## InPb2I5 (Fmmm), neutral vacancy on the iodine sublattice (14-fold site), calculated in a cell of 32 atoms
r2SCAN results
average nearest-neighbor outward relaxation at the defect site: -0.135 angstrom
maximum atomic displacement in the host lattice: 0.345 angstrom

## NbTi5C6 (P-3m1), neutral vacancy on the carbon sublattice (site 2 of 3), calculated in a cell of 48 atoms
r2SCAN results
average nearest-neighbor outward relaxation at the defect site: 0.081 angstrom
maximum atomic displacement in the host lattice: 0.088 angstrom

## Sc2AgGa (Fm-3m), neutral vacancy on the scandium sublattice, calculated in a cell of 32 atoms
r2SCAN results
average nearest-neighbor outward relaxation at the defect site: -0.242 angstrom
maximum atomic displacement in the host lattice: 0.369 angstrom

## LaCu7O12 (Im-3), neutral lanthanum-on-copper antisite defect (4-fold site), calculated in a cell of 40 atoms
r2SCAN results
average nearest-neighbor outward relaxation at the defect site: 0.386 angstrom
maximum atomic displacement in the host lattice: 0.389 angstrom

## In3GaAl2P6 (Cm), neutral vacancy on the phosphorus sublattice (site 2 of 6), calculated in a cell of 36 atoms
r2SCAN results
average nearest-neighbor outward relaxation at the defect site: -0.204 angstrom
maximum atomic displacement in the host lattice: 0.736 angstrom

## ordered In0.25Ga0.5Al0.25P (Pmm2), neutral gallium-on-aluminum antisite defect, calculated in a cell of 32 atoms
PBEsol results
average nearest-neighbor outward relaxation at the defect site: -0.003 angstrom
maximum atomic displacement in the host lattice: 0.004 angstrom

## Ga2AlP3 (P3m1), neutral vacancy on the aluminum sublattice (site 1 of 2), calculated in a cell of 36 atoms
PBEsol results
average nearest-neighbor outward relaxation at the defect site: -0.207 angstrom
maximum atomic displacement in the host lattice: 0.209 angstrom

## ordered In0.125Ga0.5Al0.375N (P3m1), neutral vacancy on the nitrogen sublattice (site 7 of 8), calculated in a cell of 48 atoms
r2SCAN results
average nearest-neighbor outward relaxation at the defect site: -0.066 angstrom
maximum atomic displacement in the host lattice: 0.213 angstrom

## ordered Mg0.5Zn0.5O (P-42_1m), neutral zinc-on-magnesium antisite defect (site 2 of 2), calculated in a cell of 32 atoms
HSE06 results
average nearest-neighbor outward relaxation at the defect site: 0.016 angstrom
maximum atomic displacement in the host lattice: 0.017 angstrom

## Na2YTlBr6 (R3), neutral yttrium-on-sodium antisite defect (site 2 of 2), calculated in a cell of 40 atoms
r2SCAN results
average nearest-neighbor outward relaxation at the defect site: -0.094 angstrom
maximum atomic displacement in the host lattice: 0.256 angstrom

## Sr2Ir2InSi (P4mm), neutral Sr vacancy (9-fold site), 24-atom cell
r2SCAN results
average nearest-neighbor outward relaxation at the defect site: -0.044 angstrom
maximum atomic displacement in the host lattice: 0.170 angstrom

## LiFePb2O6 (R3), neutral vacancy on the iron sublattice, calculated in a cell of 40 atoms
r2SCAN results
remark: doubtful: the cells may be in different spin or electronic states, so their differences needn't come from the stated change
average nearest-neighbor outward relaxation at the defect site: 0.212 angstrom
maximum atomic displacement in the host lattice: 0.286 angstrom

## TaNb2MoSe8 (Pmm2), neutral molybdenum-on-selenium antisite defect (site 4 of 4), calculated in a cell of 24 atoms
r²SCAN+rVV10 results
average nearest-neighbor outward relaxation at the defect site: -0.144 angstrom
maximum atomic displacement in the host lattice: 0.177 angstrom

## ordered In0.4Ga0.2Al0.4As (I-4m2), neutral vacancy on the arsenic sublattice (next to 2 Ga and 2 In), calculated in a cell of 50 atoms
r2SCAN results
average nearest-neighbor outward relaxation at the defect site: -0.220 angstrom
maximum atomic displacement in the host lattice: 0.570 angstrom

## SrAgAl6 (P4/mmm), neutral vacancy on the strontium sublattice, calculated in a cell of 32 atoms
r2SCAN results
average nearest-neighbor outward relaxation at the defect site: -0.030 angstrom
maximum atomic displacement in the host lattice: 0.090 angstrom

## titanium trialuminide (R-3m), neutral vacancy on the titanium sublattice, calculated in a cell of 36 atoms
r2SCAN results
average nearest-neighbor outward relaxation at the defect site: 0.024 angstrom
maximum atomic displacement in the host lattice: 0.071 angstrom